DFT results

compound  symmetry  theory  remark  result
Sn3Pb2Si3  P3m1  DFT-r2SCAN  without LO-TO splitting  top zone-centre optical mode 327 cm-1
monoclinic Cu₂S₃Si  -  r²SCAN+D4  -  lowest ω_opt(Γ) (< 0 if imaginary) 70.59 cm-1; average high-frequency dielectric constant 7.903; long-wavelength refractive index n_∞ averaged over polarisation directions 2.811